Crystal, Symmetry, System, Theory, DOS within ~0.4 eV of EF [states/eV per atom]
Ti2ZrHfN4, #25, "V_Hf^{0}, 32-atom cell", DFT (PBEsol), 0.312